Simulation summary

When Si2Sb2TeSe5 in P1, triclinic is calculated with HSE06+D3(BJ) (remark: doubtful: it includes the strain energy of another functional's geometry), the energy of mixing from SiSbTe3 and SiSbSe3 in the R-3 structure is 3.329 meV/atom.